Calculated properties

B8NbTa4Ti2V [No. 12]
functional: WC
remark: doubtful: it includes the strain energy of another functional's geometry
energy of mixing from Ta2TiVB4 and Ta2TiNbB4 in the P2/m structure: 5.094 meV/atom